Crystal	System	Method	Remark	Result
aq. reaction producing CH3COOH + SiH3(OSiH3) from CH3C(O)OOH + Si2H6	1 M in pure H2O, no dissociation, no explicit solvent waters	LC-ωPBE-D3(BJ)/SMD//B3LYP-D4	checked against only a few measurements	ΔG of reaction (25 °C) -495.3 kJ/mol
aqueous reaction H3PO4 + H9N3O2Si3 (SMILES O[Si]1(O)N[SiH2]N[SiH2]N1) → Si(OH)2(OP(O)(OH)2)(NHSiH2NHSiH2NH2)	1 M in pure H2O, no dissociation, no explicit solvent waters	DLPNO-CCSD(T)/CBS//B3LYP-D4 plus ωB97M-V/SMD solvation	checked against only a few measurements	ΔG of reaction (25 °C) -55.0 kJ/mol
reaction between HCl and Y(OH)2(OSi(OH)3)(H2O) in water yielding Si(OH)4 and YCl(OH)2(H2O)	1 M in pure H2O, no dissociation, no explicit solvent waters	ωB97M-V/C-PCM//B3LYP-D4	checked against only a few measurements	ΔG of reaction (25 °C) -66.2 kJ/mol
aq. reaction producing CH3(NH2) + SiF(OH)3 from HF + Si(OH)3(CH2NH2)	1 M in pure H2O, no dissociation, no explicit solvent waters	ωB97M-V/SMD//B3LYP-D4	checked against only a few measurements; the continuum hydrates HF too weakly	ΔG of reaction (25 °C) -152.2 kJ/mol; electronic reaction energy ΔE -147.4 kJ/mol
the aqueous reaction NH2OH + SiH(OSiH3)3 → Si(ONH2)(OSiH3)3 + H2	undissociated molecules at 1 mol/L in pure water, no explicit solvent	ωB97M-V/SMD//B3LYP-D4	checked against only a few measurements	ΔG of reaction (25 °C) -73.7 kJ/mol; electronic reaction energy ΔE -79.7 kJ/mol
solution-phase reaction Si(OH)(NH2)2(NHSiH3) + H3PO4 → SiH3(NH2) + Si(OH)(NH2)2(OP(O)(OH)2) with water as the solvent	1 M in pure H2O, no dissociation, no explicit solvent waters	PBE0-D3(BJ)/SMD//B3LYP-D4	checked against only a few measurements	ΔG of reaction (25 °C) -65.2 kJ/mol
aq. reaction producing GeHF2(SiH3) + SiH4 from HF + GeHF(SiH3)2	1 M in pure H2O, no dissociation, no explicit solvent waters	ωB97M-V/SMD//B3LYP-D4	checked against only a few measurements; the continuum hydrates HF too weakly	ΔG of reaction (25 °C) -58.6 kJ/mol; electronic reaction energy ΔE -49.7 kJ/mol
reaction of Si(OH)3(CH(SiH3)2) with HF in water to yield SiF(OH)3 and SiH3(CH2SiH3)	1 M in pure H2O, no dissociation, no explicit solvent waters	ωB97M-V/C-PCM//B3LYP-D4	checked against only a few measurements	ΔG of reaction (25 °C) -127.1 kJ/mol
reaction of SiF3(OAs(OH)2) with H2O in water to yield As(OH)3 and SiF3(OH)	1 M in pure H2O, no dissociation, no explicit solvent waters	ωB97M-V/SMD//B3LYP-D4	checked against only a few measurements	ΔG of reaction (25 °C) -2.4 kJ/mol; electronic reaction energy ΔE 19.3 kJ/mol
reaction of H3PO4 with Ti(OH)3(OHf(OH)3) in aqueous solution to form P(O)(OH)2(OHf(OH)3) and Ti(OH)4	1 M in pure H2O, no dissociation, no explicit solvent waters	LC-ωPBE-D3(BJ)/SMD//B3LYP-D4	checked against only a few measurements	ΔG of reaction (25 °C) -14.4 kJ/mol
aq. reaction producing H2O + Si(OH)(SiH3)(SnH3)(OSiH3) from H2O2 + Si(OH)(SiH3)2(SnH3)	1 M in pure H2O, no dissociation, no explicit solvent waters	DLPNO-CCSD(T)/CBS//B3LYP-D4 plus ωB97M-V/SMD solvation	checked against only a few measurements	ΔG of reaction (25 °C) -522.5 kJ/mol
reaction of W(O)2(OH)(OW(O)2(OH)) with HBr in water to yield W(O)2Br(OH) and W(O)2(OH)2	1 M in pure H2O, no dissociation, no explicit solvent waters	ωB97M-V/SMD//B3LYP-D4	checked against only a few measurements	ΔG of reaction (25 °C) -2.3 kJ/mol; electronic reaction energy ΔE -0.5 kJ/mol